Calculated properties

Formula, Space group, Theory, Refractive index at 589 nm (across c), Refractive index at 589 nm (along c)
Rb2K2SI2, I4/mmm, r2SCAN+rVV10 shifted to the HSE06 gap, 1.74, 1.77